Computed values

According to r2SCAN+rVV10, the cesium lead bromide CsPbBr3 (space group Cmcm) has an electron band mass of 0.66 m_0.